First-principles data

GaAs (dopant: Ge, doping level: 1×10¹⁴/cm³, strain: +0.3%)
functional: effective-mass theory with HSE06 parameters and dopant level
remark: the next with an even envelope
ΔE to the next level: 13.0 meV

InP containing 1×10¹³ Cd atoms/cm³ and strained by +0.5%
functional: VASP (PBEsol)
remark: the next with an even envelope
ΔE to the next level: 20.6 meV

+0.6% strained GaP with Zn doping of 8 × 10¹⁶ cm⁻³
functional: VASP (PBEsol)
remark: the next with an even envelope
ΔE to the next level: 31.7 meV

silicon doped with 1×10¹³ cm⁻³ of antimony at a strain of −0.1%
functional: VASP (r²SCAN)
remark: the next with an even envelope
ΔE to the next level: 6.32 meV

+0.3% strained GaP with Mg doping of 2 × 10¹⁶ cm⁻³
functional: VASP (r²SCAN)
remark: the next with an even envelope
ΔE to the next level: 17.0 meV

silicon strained by +0.6% and containing 3×10¹⁴ boron atoms per cm³
functional: effective-mass theory with HSE06 parameters and dopant level
remark: the next with an even envelope
ΔE to the next level: 25.9 meV

InP doped with zinc to a concentration of 1.2×10¹⁵ cm⁻³ at a strain of +0.52%
functional: VASP (r²SCAN)
remark: the next with an even envelope
ΔE to the next level: 24.2 meV

silicon doped with 1×10¹³ cm⁻³ of gallium at a strain of +0.45%
functional: effective-mass theory with HSE06 parameters and dopant level
remark: the next with an even envelope
ΔE to the next level: 32.9 meV

Si with 1×10¹⁵ cm⁻³ Al at +0.35% strain
functional: VASP (PBEsol)
remark: the next with an even envelope
ΔE to the next level: 23.6 meV

GaAs with 1×10¹³ cm⁻³ Si at +0.3% strain
functional: effective-mass theory with HSE06 parameters and dopant level
remark: the next with an even envelope
ΔE to the next level: 12.9 meV

GaP with 1×10¹⁵ cm⁻³ Cd at +0.5% strain
functional: VASP (r²SCAN)
remark: the next with an even envelope
ΔE to the next level: 29.0 meV